First-principles data

Compound	Symmetry	Case	Method	Result
TaCrB2	Amm2	-	r²SCAN	interband ε2 at 0.5 eV 40; interband ε2 at 0.75 eV 32; interband ε2 at 1 eV 33; interband ε2 at 1.25 eV 26; interband ε2 at 1.5 eV 19; interband ε2 at 2 eV 16
barium orthotellurate	R-3	-	r²SCAN	incompressibility 83 GPa
Fe13Si3	Amm2	-	r²SCAN	free-carrier plasma frequency 3.48 eV; rms electron group velocity at EF 3.48 ×10⁵ m/s; ρ0 × λ 18.2 ×10⁻¹⁶ Ω m²; lowest free-carrier plasma energy 3.37 eV; largest intraband plasma frequency 3.55 eV; resistivity–mean free path product along the best axis 17.9 ×10⁻¹⁶ Ω m²
Pd3PtAg	C2/m	-	r²SCAN	ΔEf 0.0 eV atom⁻¹
antimony(III) sulfate	R-3	121Sb Mössbauer resonance	r²SCAN	average isomer shift relative to InSb -8.97 mm/s
Rb3Ba2US6	C2/m	-	r2SCAN+rVV10	average Bader volume of Rb 29.5 Å^3; average Bader volume of Ba 27.7 Å^3; average Bader volume of U 18.8 Å^3; average Bader volume of S 36.0 Å^3
Ca3EuBi2O	I4mm	-	r2SCAN+rVV10	size of the spin moment per europium atom with spin-orbit interaction included 6.83 μB
La2AuZn4Si3	P-4m2	-	r²SCAN	electric field gradient Vzz at La -5.10 ×10²¹ V/m²; quadrupole asymmetry parameter for lanthanum 0.64; magnitude of the La quadrupole coupling constant 25.4 MHz; La NQR frequency ν_NQR (highest line) 5.21 MHz